Simulation summary

(010) MgZr₃Pt₂PdAl₂ surface (Amm2), 12.4 Å film by DFT-PBEsol → specific surface energy 2.19 J/m^2
La2GaAlSi4 (Amm2) by DFT-HSE06 → mean density of states in a window of roughly ±0.4 eV centred on EF 0.358 states/eV per atom, highest zone-center phonon frequency of the computed cell 360.6 cm^-1
L12 TiPd₃, Pd-site As (AsPd), 1 in 24 by DFT-HSE06 → mean density of states in a window of roughly ±0.4 eV centred on EF 0.584 states/eV per atom
Ca3Ir4Si4 (I-42m), Cu substituting for Ir, 1 in 12 by MACE-MPA-0 (machine-learned potential) → ΔE_sub 1.41 eV
Sc₄CSe₃ (Cmmm), neutral vacancy on the Sc sublattice (VSc) (12-fold site), 32-atom cell, from the pure elements by r²SCAN+SOC (remark: doubtful: it includes the strain energy of another functional's geometry) → formation energy 1.95 eV
CsNaHgF₆ (P312) by DFT-PBEsol (remark: doubtful: the cell is unstable against strain in DFT) → C11 -68.40 GPa, C12 114.3 GPa, C13 13.87 GPa, C33 23.85 GPa, C44 5.47 GPa
TiRhPtAu (I-4m2), (100) surface, 11.9 Å film by r²SCAN+SOC → mean density of states in a window of roughly ±0.2 eV centred on EF 0.636 states/eV per atom
(112̄0) CuBiS₂ surface (R3̄m), 4.2 Å film by DFT-PBEsol → calculated Eg 1.97 eV; vs expt.: bulk CuBiS2 (Pnma): band gap = 1.65 eV
Ni₅GaSe₂ (I4/mmm), isolated sheet, 2 layers by DFT-HSE06 → work function Φ 5.00 eV
(010) La₂YRhPd₂Sn₃ surface (Amm2), 6.5 Å film by DFT-PBEsol → specific surface energy 1.25 J/m^2
Co₂AuSn₄ (R3̄m), Co-site Ni (NiCo), 1 in 8 by DFT-r2SCAN → a-axis length 4.170 Å, length of lattice vector c 26.99 Å, ⟨d⟩ from the doped site to its 8 NNs 2.652 Å, per-atom volume change ΔV/V0 0.214 %
LuCuSi (P63/mmc), (11-20) surface, 4.1 Å film by DFT-r2SCAN → specific surface energy 1.66 J/m^2
Rb2Ag2SeTe (P-6m2), Pb substituting for Ag (next to 3 Te), 1 in 8 by SevenNet-l3i5 (machine-learned potential) → ΔE_sub 0.32 eV
ordered Hf₀.₅Zr₂.₅C₂N (C2/m) by DFT-r2SCAN → cell volume per atom 12.7 Å^3/atom
(100) UIrSi₃ surface (I4mm), 4.1 Å film by DFT-PBEsol → mean density of states in a window of roughly ±0.2 eV centred on EF 1.468 states/eV per atom, spin polarisation of the electronic states near the Fermi level 71.10 %, largest local magnetic moment (spin contribution) 1.827 μ_B
Fe4PdNi5 (Pmmm), (110) surface, 4.1 Å film by DFT-HSE06 → net spin moment 1.74 Bohr magnetons per atom
Co3Ni2Al5 (P4/mmm), (101) surface, 11.1 Å film by DFT-PBEsol → specific surface energy 2.81 J/m^2
ZrNb2N3 (P-6m2), C substituting for N (site 1 of 3), 1 in 24 by DFT-PBEsol → ΔE_sub 1.63 eV
Pd₁₂Ag₃Cu (P4/mmm), neutral Pd-on-Ag antisite (PdAg) (site 1 of 2), 32-atom cell by DFT-PBEsol → mean density of states in a window of roughly ±0.4 eV centred on EF 1.142 states/eV per atom
(100) Sr₂MnO₃Cl surface (P4/nmm), 9.6 Å film by DFT-HSE06 → VBM depth below vacuum 4.30 eV
VMoP2 (P-3m1), (10-10) surface, 10.9 Å film by LDA (VWN) → mean density of states in a window of roughly ±0.2 eV centred on EF 0.668 states/eV per atom
NbPdSi (Pnma), Pd-site Au (AuPd), 1 in 8 by DFT-r2SCAN → a-axis length 6.477 Å, unit-cell parameter b 3.753 Å, length of lattice vector c 7.495 Å, ⟨d⟩ from the doped site to its 4 NNs 2.498 Å, per-atom volume change ΔV/V0 0.830 %
K₂N₂O₅ (P1), neutral vacancy on the K sublattice (VK) (6-fold site), 54-atom cell by DFT-r2SCAN → mean outward displacement of first-shell atoms from the defect site 0.245 Å, largest displacement of a host atom 0.747 Å
TaWAl₆ (Cmmm) by AM05 → mean density of states in a window of roughly ±0.4 eV centred on EF 0.383 states/eV per atom
FeCu₈ (I4/mmm) by optB88-vdW (remark: not the ground state) → net spin moment 0.31 Bohr magnetons per atom
Ti₂TaW₂N₅ (P3m1), N-site S (SN) (next to 3 Ta and 3 Ti), 1 in 20 by DFT-PBEsol → ΔE_sub 2.21 eV
Ti₄CoAg (P4/mmm) by DFT-HSE06 (remark: doubtful: it includes the strain energy of another functional's geometry) → E_form -0.19 eV atom⁻¹
(110) CaLa₅ surface (P4/mmm), 7.7 Å film by DFT-r2SCAN (remark: doubtful) → mean density of states in a window of roughly ±0.2 eV centred on EF 1.396 states/eV per atom
scheelite-type CaMoO₄, Mo-site Ga (GaMo), 1 in 4 by DFT-PBEsol (remark: doubtful: it relaxed to a cell whose proportions differ from the given one's by over 8%) → ΔE_sub 8.11 eV
Nb3Cu2 (I4/mmm), V substituting for Nb (next to 2 Cu and 12 Nb), 1 in 15 by rMS-RPBEl → mean density of states in a window of roughly ±0.4 eV centred on EF 0.625 states/eV per atom
Sc5Sb4S (I4/mmm), (100) surface, 8.1 Å film by DFT-PBEsol → work function Φ 4.02 eV
(010) Cd₃S₂Se surface (Fdd2), 18.8 Å film by r²SCAN+D3(BJ) → E_vac − E_CBM 4.50 eV